First-principles data

We ran HSE on LiO8 (C2) (-0.8% biaxial strain in the (001) plane) (remark: doubtful: the k-mesh, or the interpolation on it, may be too coarse) and found that its density of states within about 0.2 eV of the Fermi level is 0.195 states/eV per atom.